First-principles data

r²SCAN gives Y2Ge [Cmcm] a crystal density of 5.21 g cm⁻³, a formation energy with respect to competing phases of 77 meV/atom, a cohesive energy of 4.79 eV atom⁻¹ and a N(EF) of 0.27 per eV per atom.

r2SCAN+D4 predicts that GST124 (GeSb2Te4) [R3m] has a crystal density of 6.22 g cm⁻³ and a formation energy with respect to competing phases of 16 meV/atom. As measured, GeSb2Te4 (stable, layered, R-3m) has a density of 6.467 g/cm³ (calculated from lattice parameters).

r²SCAN predicts that Zr3TaC4 [R-3m] has a crystal density of 8.33 g cm⁻³, a formation energy with respect to competing phases of 12 meV/atom, a cohesive energy of 7.88 eV atom⁻¹ and a N(EF) of 0.23 per eV per atom.

r2SCAN+rVV10 predicts that Ca3YTi4O12 [Pm] has a crystal density of 4.42 g cm⁻³, a formation energy with respect to competing phases of -11 meV/atom, a cohesive energy of 6.80 eV atom⁻¹ and a N(EF) of 0.21 per eV per atom.

optB86b-vdW predicts that BaCaSn [Pnma] has a crystal density of 4.44 g cm⁻³ and a formation energy with respect to competing phases of -46 meV/atom.

r²SCAN gives Tb3GaC [Pm-3m] a crystal density of 8.01 g cm⁻³, a formation energy with respect to competing phases of -22 meV/atom and a N(EF) of 0.13 per eV per atom.

r2SCAN+rVV10 predicts that ZrIr3Si2 [C2/m] has a crystal density of 13.11 g cm⁻³, a formation energy with respect to competing phases of 73 meV/atom, a cohesive energy of 7.30 eV atom⁻¹ and a N(EF) of 0.46 per eV per atom.

r²SCAN predicts that InAsTe3 [R3m] has a crystal density of 5.61 g cm⁻³, a formation energy with respect to competing phases of 61 meV/atom and a cohesive energy of 2.58 eV atom⁻¹.

r²SCAN predicts that Co2Al5 [P63/mmc] has a crystal density of 4.45 g cm⁻³, a formation energy with respect to competing phases of -17 meV/atom, a cohesive energy of 4.32 eV atom⁻¹ and a N(EF) of 0.12 per eV per atom. In the lab, it shows a density of 4.329 g/cm³ (X-ray).

r²SCAN predicts that Ti2TaSb2 [P4/mbm] has a crystal density of 8.94 g cm⁻³, a formation energy with respect to competing phases of 233 meV/atom, a cohesive energy of 4.72 eV atom⁻¹ and a N(EF) of 0.66 per eV per atom.

r2SCAN+rVV10 gives Mg3CdS4 [Pm-3m] a crystal density of 3.57 g cm⁻³ and a cohesive energy of 3.81 eV atom⁻¹.

r²SCAN predicts that Al2SbP [I-42d] has a crystal density of 3.49 g cm⁻³, a formation energy with respect to competing phases of 39 meV/atom and a cohesive energy of 3.75 eV atom⁻¹.

r2SCAN+rVV10 gives BiPtSe [P213] a crystal density of 11.80 g cm⁻³, a formation energy with respect to competing phases of -32 meV/atom, a cohesive energy of 4.15 eV atom⁻¹ and a N(EF) of 0.46 per eV per atom.

r2SCAN+U gives Fe12O13 [P-1] a crystal density of 5.63 g cm⁻³ and a formation energy with respect to competing phases of 40 meV/atom.

r²SCAN gives HgGa2O4 [Fd-3m] a crystal density of 8.17 g cm⁻³, a formation energy with respect to competing phases of 48 meV/atom and a cohesive energy of 4.06 eV atom⁻¹.

r²SCAN gives Ni2Pd3 [C2/c] a crystal density of 10.78 g cm⁻³, a formation energy with respect to competing phases of 47 meV/atom, a cohesive energy of 4.29 eV atom⁻¹ and a N(EF) of 0.87 per eV per atom.

r²SCAN gives La2W2N5H [Amm2] a crystal density of 9.53 g cm⁻³, a formation energy with respect to competing phases of -1 meV/atom, a cohesive energy of 6.13 eV atom⁻¹ and a N(EF) of 0.25 per eV per atom.

r²SCAN gives Ba2GeAs2 [P21/c] a crystal density of 5.19 g cm⁻³, a formation energy with respect to competing phases of -16 meV/atom and a cohesive energy of 3.84 eV atom⁻¹.

r²SCAN predicts that BaSrPb2O6 [Fm-3m] has a crystal density of 7.89 g cm⁻³, a formation energy with respect to competing phases of 76 meV/atom, a cohesive energy of 4.50 eV atom⁻¹ and a N(EF) of 0.08 per eV per atom.

PBEsol predicts that CaBi2 [Cmcm] has a crystal density of 8.50 g cm⁻³, a formation energy with respect to competing phases of -26 meV/atom and a N(EF) of 0.32 per eV per atom.

r²SCAN gives ScHf3 [Pm-3m] a crystal density of 10.61 g cm⁻³, a formation energy with respect to competing phases of 112 meV/atom, a cohesive energy of 5.67 eV atom⁻¹ and a N(EF) of 1.61 per eV per atom.

rev-vdW-DF2 predicts that Y4Bi3Te [I4/mmm] has a crystal density of 7.55 g cm⁻³, a formation energy with respect to competing phases of -2 meV/atom and a N(EF) of 0.27 per eV per atom.

r²SCAN predicts that CdInPS [Pmn21] has a crystal density of 4.71 g cm⁻³, a formation energy with respect to competing phases of 13 meV/atom and a cohesive energy of 3.03 eV atom⁻¹.

r²SCAN gives Sc4MgIn3 [I4/mmm] (no spin) a crystal density of 5.09 g cm⁻³, a cohesive energy of 3.57 eV atom⁻¹ and a N(EF) of 1.008 per eV per atom.